Calculated properties

Calculations on H in bcc Mo (at the Σ7 (321)[-111] STGB) (interstitial site, solute coverage 2.69 atoms/nm²) with r²SCAN yield a shortest H-Mo distance of 1.93 Å, a Bader charge of the H solute of -0.50 e and an expansion normal to the boundary, relative to the clean one of 0.06 Å.